Computed values

As4BrNaO6 in Pnma, No. 62 / r2SCAN+rVV10 / effective mass of electrons along the crystallographic b axis 0.53 mₑ / effective mass of electrons along the crystallographic a axis 1.9 mₑ / electron effective mass along the c axis 2.0 mₑ
CPTi3 in Cmcm, No. 63 / r2SCAN / abs. cross section per particle volume (small sphere in water, 400–700 nm) 15 μm²/μm³ / abs. cross section per particle volume (small sphere in water, 700–1350 nm) 4.9 μm²/μm³
Sr3In2Ga2 in C2/m / r2SCAN / Re εr at 633 nm wavelength -0.80 / absorptive part ε2 of the complex permittivity for 633 nm light 18
MgPdRhSc in F-43m, No. 216 / r2SCAN / elastic constant C11 138 GPa / elastic constant C12 121 GPa / elastic constant C44 57.7 GPa
MgAg5 in R32 / r2SCAN / R at λ = 450 nm 86 % / R at λ = 550 nm 91 % / R at λ = 633 nm 92 % / R at λ = 650 nm 92 %
TaRhPt2 in Amm2 / r2SCAN / imaginary part of the dielectric constant due to interband transitions at 0.5 eV 40 / imaginary part of the dielectric constant due to interband transitions at 0.75 eV 34 / imaginary part of the dielectric constant due to interband transitions at 1 eV 34 / imaginary part of the dielectric constant due to interband transitions at 1.25 eV 33 / imaginary part of the dielectric constant due to interband transitions at 1.5 eV 29 / imaginary part of the dielectric constant due to interband transitions at 2 eV 33
Cu3Y2 in Cmcm, No. 63 / r2SCAN (remark: metallic, and in good metals electrons carry most of the heat) / Pugh ratio (K/G) 4.27 / longitudinal speed of sound 4.03 km s⁻¹ / vt 1.70 km s⁻¹ / mean acoustic wave velocity 1.93 km s⁻¹ / Debye temperature 213 K / minimum lattice thermal conductivity 0.57 W m⁻¹ K⁻¹
BrCs3H2 in P-3m1, No. 164 / r2SCAN+rVV10 / magnitude of the Br quadrupole coupling constant 16.7 MHz / frequency of the uppermost Br NQR line 8.34 MHz